Calculated properties

HSE06 hybrid DFT run on SrPb2I2Br4 (space group Pm) (remark: doubtful) finished: hole mass (harmonic mean over directions) = 1.041 m_e